Simulation summary

With r²SCAN ΔSCF on r²SCAN+rVV10 geometries, we obtain for a C atom (bonded to F and 2 C; one of 2 alike) of intact adsorbed hexafluorobutadiene on Al(111) (clean surface) (adsorbed at an areal density of 0.91/nm²) (remark: not checked against measurements; at best metastable, as a reacted form is lower) a core-level C 1s binding-energy shift (relative to C bonded to 2 C and F in gaseous C4F6, after adding the adsorbate-free surface's work function) of -3.82 eV, an initial-state part of the C 1s shift (relative to C bonded to 2 C and F in gaseous C4F6, after adding the adsorbate-free surface's work function) of -0.98 eV and a final-state (screening) part of the C 1s shift (relative to C bonded to 2 C and F in gaseous C4F6, after adding the adsorbate-free surface's work function) of -2.84 eV.

With r²SCAN ΔSCF on r²SCAN+rVV10 geometries, we obtain for a C atom (in C5HF6O2; bonded to O and 2 C; one of 2 alike) of reacted hexafluoroacetylacetone (enol) (split into C5HF6O2 (on Zr) and H (on O)) on pristine (-111) facet of m-ZrO2 (adsorbed at an areal density of 0.75/nm²) (remark: not checked against measurements; other products may be lower; less sure, as electrons probably drifted into a level that the hole pulls down) a core-level C 1s binding-energy shift (relative to C bonded to O and 2 C in gaseous Hhfac, a mean over 2 such atoms) of -1.47 eV and a final-state (screening) part of the C 1s shift (relative to C bonded to O and 2 C in gaseous Hhfac, a mean over 2 such atoms) of -1.57 eV.

With HSE06 ΔSCF on r²SCAN+rVV10 geometries, we obtain for a C atom (bonded to 3 H and Si; one of 3 alike) of intact adsorbed SiMe3(NMe2) on pristine (001) facet of m-HfO2 (adsorbed at an areal density of 0.95/nm²) (remark: not checked against measurements; the surface is metastable, as it has a lower form; a bond of the surface opens) a shift in carbon 1s binding energy from its value for C bonded to 3 H and one Si in N,N-dimethyltrimethylsilylamine vapour of 0.03 eV.

With r²SCAN ΔSCF on r²SCAN+rVV10 geometries, we obtain for a C atom (bonded to H and 2 C; one of 5 alike) of intact adsorbed aniline on bare, unpassivated amorphous Al2O3 (adsorbed at an areal density of 0.90/nm²) (remark: not checked against measurements; one small patch, and a learned potential made the glass) a C 1s binding energy shift referenced to the C bonded to H and 2 C in gas-phase C6H5NH2, average of 5 such atoms of 0.94 eV, an initial-state part of the C 1s shift (relative to C bonded to H and 2 C in gaseous aniline, a mean over 5 such atoms) of 1.66 eV and a final-state (screening) part of the C 1s shift (relative to C bonded to H and 2 C in gaseous aniline, a mean over 5 such atoms) of -0.72 eV.

Calculations on a C atom (in C12H9Co2O6; bonded to O and Co, and to 3 Ru of the surface; one of 2 alike) of reacted dicobalt hexacarbonyl tert-butylacetylene (split into C12H9Co2O6 (on O and Ru) and H (on Ru)) on Ru(0001), with a quarter layer of O in hcp hollows (2×2) (coverage 0.57 per nm²) with RPBE ΔSCF on r²SCAN+rVV10 geometries (remark: not checked against measurements; other products may be lower) yield a core-level C 1s binding-energy shift (relative to C bonded to O and Co in gaseous CCTBA, a mean over 6 such atoms, after adding the adsorbate-free surface's work function) of -2.56 eV.

With r²SCAN ΔSCF on r²SCAN+rVV10 geometries, we obtain for a C atom (bonded to O and Mo, and to O of the surface) of intact adsorbed Mo(CO)6 on pristine hexagonal La2O3(0001) (adsorbed at an areal density of 0.83/nm²) (remark: not checked against measurements; a bond of the surface opens; a little less sure, as it converged slowly) a C 1s XPS binding-energy shift w.r.t. C bonded to O and Mo in gas-phase hexacarbonylmolybdenum(0) of -2.12 eV and a final-state (screening) part of the C 1s shift (relative to C bonded to O and Mo in gaseous hexacarbonylmolybdenum) of -1.20 eV.

Calculations on a C atom (in C6H16NSi; bonded to 2 H, N and C; one of 2 alike) of the adsorbed product of the step O-H* + SiMe3(NEt2) → O-SiMe2(NEt2)* + CH4 on amorphous SiO2 with 4.1 OH per nm² (coverage 0.69 per nm²) with HSE06 ΔSCF on r²SCAN+rVV10 geometries (remark: not checked against measurements; one small patch, and a learned potential made the glass; the surface is metastable, as it has a lower form; the product may have lower forms) yield a core-level C 1s binding-energy shift (relative to C bonded to 2 H, N and C in gaseous SiMe3(NEt2)) of -0.04 eV.

With PBEsol ΔSCF on r²SCAN+rVV10 geometries, we obtain for a C atom (in C4H10N; bonded to 3 H and C, and to Ti of the surface) of reacted Ta(NtBu)(NEt2)3 (split into C12H29N3Ta (on Si and Ti) and C4H10N (on Si and Ti)) on bare (001) surface of C54-TiSi2 (adsorbed at an areal density of 0.64/nm²) (remark: not checked against measurements; the thin slab distorts; the surface is metastable, as it has a lower form; other products may be lower) a core-level C 1s binding-energy shift (relative to C bonded to 3 H and C in gaseous Ta(NtBu)(NEt2)3, a mean over 6 such atoms, after adding the adsorbate-free surface's work function) of -0.97 eV.

With RPBE ΔSCF on r²SCAN+rVV10 geometries, we obtain for a C atom (bonded to 3 H and N; one of 8 alike) of intact adsorbed Hf(NMe2)4 on Ir(111) (clean surface) (adsorbed at an areal density of 0.98/nm²) (remark: not checked against measurements) a core-level C 1s binding-energy shift (relative to C bonded to 3 H and N in gaseous Hf(NMe2)4, a mean over 8 such atoms, after adding the adsorbate-free surface's work function) of -0.85 eV.

Calculations on a C atom (in C2H5; bonded to 2 H and C, and to 3 Ta of the surface) of reacted GaEt3 (split into C2H5Ga (on Ta), C2H5 (on Ta), C2H4 (on Ta) and H (on Ta)) on Ta(110) (clean surface) (adsorbed at an areal density of 0.81/nm²) with r²SCAN ΔSCF on r²SCAN+rVV10 geometries (remark: not checked against measurements; other products may be lower) yield a core-level C 1s binding-energy shift (relative to C bonded to 2 H, C and Ga in gaseous GaEt3, after adding the adsorbate-free surface's work function) of 0.12 eV, an initial-state part of the C 1s shift (relative to C bonded to 2 H, C and Ga in gaseous GaEt3, after adding the adsorbate-free surface's work function) of 2.92 eV and a final-state (screening) part of the C 1s shift (relative to C bonded to 2 H, C and Ga in gaseous GaEt3, after adding the adsorbate-free surface's work function) of -2.80 eV.

With r²SCAN ΔSCF on r²SCAN+rVV10 geometries, we obtain for a C atom (in C6H18HfN3; bonded to 3 H and N; one of 6 alike) of the adsorbed product of the step O-H* + Hf(NMe2)4 → O-Hf(NMe2)3* + HNMe2 on Si0.5Ge0.5(100), with OH on each dimer's Si and H on its Ge, on alternate sides of the row (coverage 0.82 per nm²) (remark: not checked against measurements; one random arrangement of the alloy; the product may have lower forms) a core-level C 1s binding-energy shift relative to C bonded to 3 H and N in gaseous Hf(NMe2)4, a mean over 8 such atoms of -0.58 eV, an initial-state C 1s chemical shift relative to C bonded to 3 H and N in gaseous Hf(NMe2)4, averaged over 8 such sites of 0.27 eV and a C 1s core-level shift, final-state (screening) term, referenced to the average over 8 C bound to 3 H and N in gaseous TDMAH of -0.85 eV.

Calculations on a C atom (bonded to H and 2 C) of intact adsorbed acetylacetone (enol) on AlN(0001), with three F for every four top Al atoms (coverage 1.00 per nm²) with r²SCAN ΔSCF on r²SCAN+rVV10 geometries (remark: not checked against measurements; the slab has an unscreened polarization field; a bond of the surface opens) yield a ΔBE(C 1s) vs. C bonded to H and 2 C in Hacac(g) of 0.73 eV, an initial-state part of the C 1s shift (relative to C bonded to H and 2 C in gaseous Hacac) of 1.77 eV and a final-state (screening) part of the C 1s shift (relative to C bonded to H and 2 C in gaseous Hacac) of -1.04 eV.

Calculations on a C atom (bonded to 3 H and C; 1.5 Å above the adsorbate-free surface's top heavy atom) of intact adsorbed Hf(NEtMe)4 on pristine bixbyite-type In2O3(111) (adsorbed at an areal density of 0.56/nm²) with HSE06 ΔSCF on r²SCAN+rVV10 geometries (remark: not checked against measurements) yield a BE(C 1s) − BE(C 1s of C bonded to 3 H and one C in Hf(NEtMe)4 gas) of 0.36 eV.

With r²SCAN ΔSCF on r²SCAN+rVV10 geometries, we obtain for a C atom (bonded to 3 H and C; C-C 1.52 Å) of intact adsorbed Hf(OEt)4 on Mo(110) (clean surface) (adsorbed at an areal density of 0.65/nm²) (remark: not checked against measurements; a charge-transfer final state, so the main line may lie higher) a core-level C 1s binding-energy shift (relative to C bonded to 3 H and C in gaseous Hf(OEt)4, 1.52 Å from its heavy neighbour, after adding the adsorbate-free surface's work function) of -0.92 eV and a final-state (screening) part of the C 1s shift (relative to C bonded to 3 H and C in gaseous Hf(OEt)4, 1.52 Å from its heavy neighbour, after adding the adsorbate-free surface's work function) of -1.72 eV.

With r²SCAN ΔSCF on HSE06 geometries, we obtain for a C atom (bonded to 1 F at 1.42 Å and 3 Si at 1.87 to 1.89 Å; bonded to the added F; 0.9 Å into the 4H-SiC from the interface at the C face (000-1) of 4H-SiC) at a C dangling bond (backed by three Si) with added F (charge 0; 0.2 Å into the 4H-SiC from the interface at the C face (000-1) of 4H-SiC) in a stack of SiO2/4H-SiC structure with polar interfaces (remark: atoms' shifts narrowly missed their lab check; one small model of the interface) a C 1s CLS vs. the mean BE inside defect-free 4H-SiC of 2.09 eV.

Calculations on a C atom (bonded to 3 H and N; one of 8 alike) of intact adsorbed Hf(NMe2)4 on W(110) (clean surface) (adsorbed at an areal density of 0.88/nm²) with r²SCAN ΔSCF on r²SCAN+rVV10 geometries (remark: not checked against measurements; at best metastable, as a reacted form is lower; the hole is probably overscreened in this small cell; a charge-transfer final state, so the main line may lie higher) yield a core-level C 1s binding-energy shift (relative to C bonded to 3 H and N in gaseous Hf(NMe2)4, a mean over 8 such atoms, after adding the adsorbate-free surface's work function) of 0.49 eV and a final-state (screening) part of the C 1s shift (relative to C bonded to 3 H and N in gaseous Hf(NMe2)4, a mean over 8 such atoms, after adding the adsorbate-free surface's work function) of -1.45 eV.